DFT results

Within r2SCANh, CaSr₂I₆ (P6̄2m, No. 189) (remark: doubtful: it includes the strain energy of another functional's geometry) is found to have an energy of mixing ΔE_mix (reference states: SrI₂ and CaI₂, both in space group P6̄2m) of -7.888 meV/atom.